Calculated properties

Within LAK on r2SCAN geometries, a Zn atom (bonded to 4 O at 1.96 to 2.12 Å) in amorphous InGaZnO4 of low density (5.24 g/cm³) (defect-free, quenched sample 6) (remark: such values missed their lab check; a learned potential made the glass) is found to have a quadrupole coupling C_Q of ⁶⁷Zn of 10.6 MHz.